K2VO2(PO4) (P2_1/c)
functional: r2SCAN
field gradient Vzz (V): -6.63 ×10²¹ V/m²
field gradient's asymmetry (V): 0.33
quadrupole coupling size (V): 8.34 MHz
highest NQR line (V): 1.77 MHz
field gradient Vzz (P): -3.52 ×10²¹ V/m²
field gradient's asymmetry (P): 0.35